[PW91] ordered InGa0.5Al0.5O3 [No. 187], +4.5% [0001]/[11-20] shear strain: conduction-band effective mass = 0.21 m₀
[PBE+D3(BJ)] vanadyl arsenate (VAsO5) [No. 2], (001) biaxial strain, ε∥ = +3%, ε⊥ = 0 (remark: doubtful): conduction-band effective mass = 4.93 m₀
[vdW-DF-cx] Ca3SnBr8 [No. 156]: conduction-band effective mass = 0.51 m₀
[vdW-DF-cx] MgGe3Zn2O6 [No. 156]: conduction-band effective mass = 0.79 m₀